* amorphous oxide of Ga and Zn in the atomic ratio 2:1, Ga atom (bonded to 4 O; to 5 O without the defect; 2.30 Å from the defect) at an O vacancy holding one H (charge -1; as H on metal; the missing O was bonded to 3 Ga; nearest metals Ga at 1.9 Å, Ga at 1.9 Å, Ga at 2.3 Å, Zn at 3.2 Å and Ga at 3.3 Å): r2SCAN meta-GGA (remark: such values missed their lab check; a learned potential made the glass; metals trap two of the electrons, and in HSE06 such forms are almost never as stable as charge +1) quadrupole coupling C_Q of ⁷¹Ga 14.3 MHz, field-gradient asymmetry η 0.60
* amorphous In-Ga-Zn oxide (In:Ga:Zn = 2:2:1), Ga atom (bonded to 4 O at 1.79 to 1.88 Å), defect-free, quenched sample 3: r2SCAN meta-GGA (remark: such values missed their lab check; a learned potential made the glass) quadrupole coupling C_Q of ⁷¹Ga -24.4 MHz, field-gradient asymmetry η 0.60